First-principles data

the gas-phase addition WO2Cl2 + BCl3 → WO(BCl2O)Cl3; PW6B95-D3(BJ) on a saddle from the learned potential OrbMol-v2 (remark: not checked against measurements; DFT didn't confirm this saddle); Eel(TS) − ΣE_el(isolated reactants) for the singlet path -3.3 kJ mol⁻¹
gas-phase oxidative addition Rh(EtCp) + H2 → RhH2(EtCp); r2SCAN-D4 on a saddle from the learned potential OrbMol-v2 (remark: not checked against measurements; DFT didn't confirm this saddle); transition-state electronic energy relative to the separated reactants (triplet path, step 1 of 2) -0.8 kJ/mol
vapor-phase abstraction reaction of SiH3N(CH3)2 with oxygen atoms producing SiH2N(CH3)2 and OH; PBE0-D3(BJ) on a saddle from the learned potential OrbMol-v2 (remark: not checked against measurements; DFT didn't confirm this saddle); transition-state electronic energy relative to the separated reactants (triplet path) -28.6 kJ/mol
the gas-phase oxidative addition Fe(CO)4 + H2 → FeH2(CO)4; PW6B95-D3(BJ) on a saddle from the learned potential OrbMol-v2 (remark: not checked against measurements; DFT didn't confirm this saddle); transition-state electronic energy relative to the separated reactants (triplet path) 169.4 kJ/mol
the gas-phase ligand exchange Ir(CH2CHCH2)(CO)3 + Si2H6 → IrH(CO)3 + CH2CHCH2SiH2SiH3; ωB97M-V on a saddle from the learned potential OrbMol-v2 (remark: not checked against measurements; DFT didn't confirm this saddle); ΔEel(separated reactants → TS) for step 1 of 2 on the singlet potential energy surface 31.2 kJ mol⁻¹
gas-phase silylation reaction MoF6 + SiH4 → Mo(SiH3)F5 + HF; PW6B95-D3(BJ) on a saddle from the learned potential OrbMol-v2 (remark: not checked against measurements; DFT didn't confirm this saddle); Eel(TS) − ΣE_el(isolated reactants) for the singlet path 169.7 kJ mol⁻¹
the gas-phase silylation WOCl4 + Si2H6 → WO(SiH3)Cl3 + SiH3Cl; ωB97M-V on a saddle from the learned potential OrbMol-v2 (remark: not checked against measurements; DFT didn't confirm this saddle); Eel(TS) − ΣE_el(isolated reactants) for the singlet path 126.4 kJ mol⁻¹
gas-phase oxidative addition of HCl to Pt(CH3)2 to form PtH(CH3)2Cl; ωB97M-V on a saddle from the learned potential OrbMol-v2 (remark: not checked against measurements; DFT didn't confirm this saddle); ΔEel(separated reactants → TS) for step 2 of 2 on the singlet potential energy surface -37.1 kJ mol⁻¹